Calculated properties

orthorhombic YCuSnS3 (yttrium copper tin sulfide) (Ama2) by PBEsol => harmonic average of the effective mass of holes over crystal directions 0.668 m_0
LiHfRhPb (F-43m) by TM => harmonic average of the effective mass of holes over crystal directions 0.566 m_0
Ca<sub>2</sub>MgF<sub>6</sub> (I4/mmm, #139) by r2SCAN => harmonic average of the effective mass of holes over crystal directions 2.768 m_0
BaAl<sub>2</sub>Se<sub>4</sub> (Ama2, #40) by TASK => harmonic average of the effective mass of holes over crystal directions 0.715 m_0
BaMgTl<sub>2</sub>Cl<sub>6</sub> (R-3, #148) by GAM => harmonic average of the effective mass of holes over crystal directions 2.431 m_0, Voigt–Reuss–Hill shear modulus 7.59 GPa, Young's modulus (Voigt–Reuss–Hill average) 20.50 GPa, elastic constant C<sub>11</sub> 37.30 GPa, elastic constant C<sub>12</sub> 21.33 GPa
Au<sub>2</sub>ZnSiS<sub>2</sub>Te<sub>2</sub> (C2, #5) by TM (remark: doubtful: the cell isn't fully relaxed) => harmonic average of the effective mass of holes over crystal directions 0.680 m_0
ordered BiSI<sub>0.75</sub>Cl<sub>0.25</sub> (P3m1, #156) by SOGGA (remark: doubtful) => harmonic average of the effective mass of holes over crystal directions 0.660 m_0
CsRbThBaS4 (P2/m) by mBEEF (remark: doubtful) => harmonic average of the effective mass of holes over crystal directions 1.058 m_0
SnPbGe<sub>3</sub>Si<sub>3</sub> (Pm, #6) by HSE06 (remark: doubtful: the gap is so narrow that the bands may be inverted) => harmonic average of the effective mass of holes over crystal directions 0.059 m_0
Al<sub>7</sub>As<sub>2</sub>Sb<sub>5</sub> (R3m, #160) by PBEsol => harmonic average of the effective mass of holes over crystal directions 0.191 m_0, Voigt–Reuss–Hill shear modulus 30.95 GPa, Young's modulus (Voigt–Reuss–Hill average) 78.69 GPa, elastic constant C<sub>11</sub> 103.3 GPa, elastic constant C<sub>12</sub> 36.02 GPa
Ca2AlGaNb2O10 (C2) by PBEsol => harmonic average of the effective mass of holes over crystal directions 2.368 m_0
CuLu<sub>3</sub>Sb<sub>2</sub>Te<sub>2</sub> (P-4m2, #115) by r2SCAN => harmonic average of the effective mass of holes over crystal directions 0.947 m_0
ordered Mg<sub>0.4</sub>Hg<sub>0.2</sub>Zn<sub>0.4</sub>Te (R3m, #160) by LDA => harmonic average of the effective mass of holes over crystal directions 0.219 m_0
Fr<sub>4</sub>AgBr<sub>3</sub> (Cmmm, #65) by PBEsol => harmonic average of the effective mass of holes over crystal directions 1.292 m_0, Voigt–Reuss–Hill shear modulus 4.73 GPa, Young's modulus (Voigt–Reuss–Hill average) 12.36 GPa, Voigt-Reuss-Hill Poisson ratio ν<sub>VRH</sub> 0.306, v<sub>L</sub> (polycrystal) 1.815 km s⁻¹
Ca<sub>4</sub>Cl<sub>3</sub>FAt<sub>4</sub> (I-42m, #121) by rVV10 => harmonic average of the effective mass of holes over crystal directions 1.863 m_0, highest Gamma-point phonon wavenumber of the calculated cell 282.2 cm-1
YNbO4 (P21/c) by r2SCAN => harmonic average of the effective mass of holes over crystal directions 3.695 m_0
Rb<sub>5</sub>CuSbAs (R3m, #160) by r2SCAN+D3(BJ)+SOC (remark: doubtful) => harmonic average of the effective mass of holes over crystal directions 1.292 m_0
MgLaNO (P4/mmm, #123) by r2SCAN (remark: doubtful) => harmonic average of the effective mass of holes over crystal directions 0.662 m_0
LiTaSe2 (P-6m2) by r2SCAN => harmonic average of the effective mass of holes over crystal directions 0.822 m_0
ordered Cd<sub>0.5</sub>Mg<sub>0.5</sub>S<sub>0.75</sub>Se<sub>0.25</sub> (Pmm2, #25) by WC (remark: doubtful) => harmonic average of the effective mass of holes over crystal directions 0.452 m_0
BaPbHf2O6 (Cm) by vdW-DF3-opt1 (remark: doubtful) => harmonic average of the effective mass of holes over crystal directions 3.837 m_0
ordered BiSeI<sub>0.5</sub>Cl<sub>0.5</sub> (Cm, #8) by LDA => harmonic average of the effective mass of holes over crystal directions 0.639 m_0, ΔE<sub>mix</sub> vs. P63mc BiSeI and P63mc BiSeCl 8.957 meV atom⁻¹
ordered Zn<sub>0.5</sub>Cd<sub>0.5</sub>Cl<sub>2</sub> (P222<sub>1</sub>, #17) by PBEsol => harmonic average of the effective mass of holes over crystal directions 1.207 m_0
Mg<sub>2</sub>VI<sub>6</sub> (P-31m, #162) by r2SCAN+D3(BJ)-ATM (remark: doubtful) => harmonic average of the effective mass of holes over crystal directions 2.323 m_0